First-principles data

Formula; Space group; Case; Theory; Remark; ¹⁷⁷Hf isotropic hyperfine parameter a_iso [MHz]; ¹⁷⁷Hf anisotropic hyperfine parameter b (A∥ = a + 2b) [MHz]
monoclinic HfO2; P21/c, #14; C_{i}, charge +1, spin 1/2, about C1 symmetry, nucleus: Hf with 7 O at 2.05 to 2.34 Å and 1 C at 2.32 Å, 2.32 Å from the atom with the most spin; DD-PBE0 on HSE06 geometries; the isotropic part lacks core polarization; -17.7; -0.71